Computed values

1. ordered Y2In0.5Al0.5Si2 (space group P4/m): revTPSS total magnetic moment per atom 0.0 μB/atom
2. AlIn2N3 (space group Cmc21): r2SCANh total magnetic moment per atom 0.0 μB/atom
3. WSiTe (space group P4/nmm): r2SCAN+D4 total magnetic moment per atom 0.0 μB/atom
4. Na5Ge3 (space group P63/mcm): DFT-r2SCAN total magnetic moment per atom 0.0 μB/atom
5. Cs5ScWO10B2 (space group P21): DFT-r2SCAN total magnetic moment per atom 0.0 μB/atom
6. BeP2N4 (space group I-42d): DFT-r2SCAN total magnetic moment per atom 0.0 μB/atom
7. AlCu2Ca (space group Pna21): DFT-PBEsol total magnetic moment per atom 0.0 μB/atom
8. MoB4 (space group R-3m): r2SCAN+rVV10 total magnetic moment per atom 0.0 μB/atom